Simulation summary

[HSE06 ΔSCF on r2SCAN+rVV10 geometries] Al2O3 (amorphous, 7.2 surface F per nm²), surface Al atom (bonded to F and 4 O, and to Br of the adsorbate; 1.8 Å below the adsorbate-free surface's top heavy atom) beside intact adsorbed HBr, at a coverage of 0.90/nm² (remark: its lab check passed, but had no case like this; one small patch, and a learned potential made the glass; the surface is metastable, as it has a lower form; a bond of the surface opens): Al 2p3/2 binding energy shift relative to the substrate peak = 0.65 eV
[RPBE ΔSCF on r2SCAN+rVV10 geometries] clean RuAl(110) slab, surface Al atom (bonded to 6 Ru and Al, and to O of the adsorbate; 0.2 Å above the adsorbate-free surface's top heavy atom) beside reacted RuO4 (split into O2Ru (on Al and Ru) and 2 × O (on Al and Ru)), at a coverage of 1.00/nm² (remark: its lab check passed, but had no case like this; other products may be lower): Al 2p3/2 binding energy shift relative to the substrate peak = 0.47 eV
[HSE06 ΔSCF on r2SCAN+rVV10 geometries] AlN(0001) slab with three F adatoms per four first-layer Al atoms, surface Al atom (bonded to 3 N and F; 1.8 Å below the adsorbate-free surface's top heavy atom) beside reacted AlMe2Cl (split into C2H6Al (on Al and F) and Cl (on Al)), at a coverage of 1.00/nm² (remark: its lab check passed, but had no case like this; the slab has an unscreened polarization field; the slab's own field lowers the top's lines by roughly 0.55 eV against the substrate's; other products may be lower): Al 2p3/2 binding energy shift relative to the substrate peak = 0.94 eV
[RPBE ΔSCF on r2SCAN+rVV10 geometries] clean NiAl(110) slab, surface Al atom (bonded to 6 Ni and 2 Al, and to O of the adsorbate; 0.2 Å above the adsorbate-free surface's top heavy atom) beside intact adsorbed MeOH, at a coverage of 1.08/nm² (remark: its lab check passed, but had no case like this): Al 2p3/2 binding energy shift relative to the substrate peak = 0.41 eV